[r2SCAN-D4/SMD//B3LYP-D4] hydrolytic scission of the Si–N linkage of Si(NH2)2(OH)-NHSiH3, a molecular model of silicon nitride, facilitated by F⁻ in aqueous medium, 3 further explicit waters, etchant at 1 mol/L, associative path (remark: this method missed its lab check; ωB97M-V's Si-N barriers are far below those from measured etch rates): Gibbs energy barrier at 25 °C (largest rise from the reactants or any minimum reached first) = 66.4 kJ/mol, log10 of the Eyring rate per bond in s⁻¹ (25 °C, 1 mol/L of etchant) = 1.2
[ωB97M-V/C-PCM//B3LYP-D4] the aqueous cleavage of the Si-N bond of Si(OH)3-N(SiH3)2 (a cluster model of silicon nitride) by water (helped by F⁻), 3 further explicit waters, etchant at 1 mol/L, direct path with no adduct (remark: this method missed its lab check; ωB97M-V's Si-N barriers are far below those from measured etch rates): Gibbs energy barrier at 25 °C (largest rise from the reactants or any minimum reached first) = 94.2 kJ/mol, log10 of the Eyring rate per bond in s⁻¹ (25 °C, 1 mol/L of etchant) = -3.7
[ωB97M-V/C-PCM//B3LYP-D4] HF2⁻-mediated Ge–Si bond scission in the SiGe model cluster Ge(SiH3)(OH)2-SiH3 in water, 2 further explicit waters, etchant at 1 mol/L, associative path (remark: this method missed its lab check; ωB97M-V's barriers for Ge and SiGe are far above those from measured etch rates): Gibbs energy barrier at 25 °C (largest rise from the reactants or any minimum reached first) = 129.2 kJ/mol, log10 of the Eyring rate per bond in s⁻¹ (25 °C, 1 mol/L of etchant) = -9.8
[LC-ωPBE-D3(BJ)/SMD//B3LYP-D4] HF2⁻-mediated Si–Sn bond scission in the SiGeSn model cluster SiH3-SnH3 in water, 3 further explicit waters, etchant at 1 mol/L, associative path (remark: this method missed its lab check): Gibbs energy barrier at 25 °C (largest rise from the reactants or any minimum reached first) = 72.8 kJ/mol, log10 of the Eyring rate per bond in s⁻¹ (25 °C, 1 mol/L of etchant) = 0.0
[ωB97M-V/C-PCM//B3LYP-D4] aqueous cleavage of the Si-O bond of Si(CH2NH2)(OH)2-OSiH3 (a cluster model of a low-k film or a silane's monolayer) by OH⁻, 3 further explicit waters, etchant at 1 mol/L, an alternative to the lowest path found, associative path (remark: this method missed its lab check): Gibbs energy barrier at 25 °C (largest rise from the reactants or any minimum reached first) = 74.5 kJ/mol
[r2SCAN-D4/SMD//B3LYP-D4] cleavage of the Si–Si bond in the Si cluster model SiH2(OH)-SiF3 by aqueous OH⁻, 3 further explicit waters, etchant at 1 mol/L, associative path (remark: this method missed its lab check): Gibbs energy barrier at 25 °C (largest rise from the reactants or any minimum reached first) = 46.1 kJ/mol, log10 of the Eyring rate per bond in s⁻¹ (25 °C, 1 mol/L of etchant) = 4.7
[LC-ωPBE-D3(BJ)/SMD//B3LYP-D4] In–N bond cleavage in In(OH)2(H2O)-NH2 (a cluster model of InN) by HCl in aqueous solution, 3 further explicit waters, etchant at 1 mol/L, its parts already together, a path on which the metal first binds the new group (remark: this method missed its lab check; the metal has fewer neighbors than in many solids, so may react far more easily than its film; the metal may hold too few waters; ωB97M-V's barriers on metals are below measured ones): Gibbs energy barrier at 25 °C (largest rise from the reactants or any minimum reached first) = 48.5 kJ/mol, log10 of the Eyring rate per bond in s⁻¹ (25 °C, 1 mol/L of preassociated etchant) = 4.3
[PBE0-D3(BJ)/SMD//B3LYP-D4] H3PO4-induced splitting of SiF3-OSi(OH)3 (SiO2 model cluster) at its Si–O bond with H3O⁺ as co-reactant under aqueous conditions, 3 further explicit waters, etchant at 1 mol/L, its parts already together, a second alternative to the lowest path found, associative path (remark: this method missed its lab check): Gibbs energy barrier at 25 °C (largest rise from the reactants or any minimum reached first) = 57.9 kJ/mol
[ωB97M-V/SMD//B3LYP-D4] rupture of the Si–O bond of Si(OSiH3)(OH)2-OSiH3 (a molecular model of SiO2) by H2PO4⁻-assisted water attack in aqueous medium, 3 further explicit waters, etchant at 1 mol/L, associative path (remark: this method missed its lab check): Gibbs energy barrier at 25 °C (largest rise from the reactants or any minimum reached first) = 61.5 kJ/mol, log10 of the Eyring rate per bond in s⁻¹ (25 °C, 1 mol/L of etchant) = 2.0, log10 of the second-order Eyring rate constant per bond in L mol⁻¹ s⁻¹ (25 °C, dilute limit) = 2.0
[DLPNO-CCSD(T)/CBS//B3LYP-D4 plus ωB97M-V/SMD solvation] aqueous oxidation of the Si-H bond of Si(OSiH3)3-H (a cluster model of silicon's native oxide) by HO2⁻, 3 further explicit waters, etchant at 1 mol/L, multistep oxidation (remark: this method missed its lab check): Gibbs energy barrier at 25 °C (largest rise from the reactants or any minimum reached first) = 53.5 kJ/mol, log10 of the Eyring rate per bond in s⁻¹ (25 °C, 1 mol/L of etchant) = 3.4
[ωB97M-V/C-PCM//B3LYP-D4] aqueous cleavage of the Al-O bond of Al(OH)2(H2O)-OSi(OH)3 (a cluster model of a silicate of Al) by water, 3 further explicit waters, in pure water, hydrolysis (remark: this method missed its lab check; the metal has fewer neighbors than in many solids, so may react far more easily than its film; the metal may hold too few waters; ωB97M-V's barriers on metals are below measured ones; forms with a further bridge, which can be much lower, were left out): Gibbs energy barrier at 25 °C (largest rise from the reactants or any minimum reached first) = 40.8 kJ/mol, log10 of the Eyring rate per bond in s⁻¹ (25 °C, in pure water) = 5.6
[LC-ωPBE-D3(BJ)/SMD//B3LYP-D4] the aqueous cleavage of the B-O bond of B(OH)2-OSi(OH)3 (a cluster model of borosilicate glass) by NH3, 3 further explicit waters, etchant at 1 mol/L, an alternative to the lowest path found, associative path (remark: this method missed its lab check): Gibbs energy barrier at 25 °C (largest rise from the reactants or any minimum reached first) = 102.1 kJ/mol